Within PBEsol on HSE06 geometries, interstitial H (charge +1; 8.2 Å into the Si from the interface; nearest its centre are H at 0.0 Å, Si at 1.6 Å and Si at 1.6 Å) in a stack of SiO2 on Si(001) under 1.5% biaxial tension (remark: atoms' shifts narrowly missed their lab check; one small model of the interface) is found to have an initial-state contribution to the defect-induced Si 2p binding-energy shift ΔE_B, averaged over 2 atoms at a distance of 1.6 Å from the defect center of 0.91 eV, an initial-state contribution to the defect-induced Si 2p binding-energy shift ΔE_B, averaged over 2 atoms at a distance of 3.0 Å from the defect center of 0.37 eV, an initial-state contribution to the defect-induced Si 2p binding-energy shift ΔE_B, averaged over 3 atoms at a distance of 3.1 Å from the defect center of 0.37 eV, a change in initial-state Si 2p binding energy caused by the defect at one atom 3.2 Å from its centre of 0.34 eV, an initial-state contribution to the defect-induced Si 2p binding-energy shift ΔE_B, averaged over 4 atoms at a distance of 3.9 Å from the defect center of 0.32 eV and an initial-state contribution to the defect-induced Si 2p binding-energy shift ΔE_B, averaged over 3 atoms at a distance of 4.0 Å from the defect center of 0.32 eV.